Calculated properties

1. orthorhombic LaCe3In2Ge4 (lanthanum cerium indium germanide) (Amm2): DFT (r2SCAN) (remark: doubtful) mixing enthalpy with respect to P4/mbm La2InGe2 and P4/mbm Ce2InGe2 1.527 meV atom⁻¹